First-principles data

According to r²SCAN+rVV10, SiSeS (space group Ima2) has a pressure derivative of the band gap of -234 meV/GPa, a theoretical band gap volume deformation potential of 2.64 eV, a theoretical slope of the minimum direct gap vs. ln(V/V_0) of 1.44 eV and a bulk modulus of 11.3 GPa.